a (111)-oriented Al1 Cu7 surface (Fm-3m) was studied in BEEF-vdW, on RPBE's structures, where its ΔE_ads of S* (DFT, BEEF-vdW) equals -1.29 eV.